Simulation summary

1. CoPt2Zn in Cmmm, No. 65: r2SCAN enthalpy of formation -0.36 eV per atom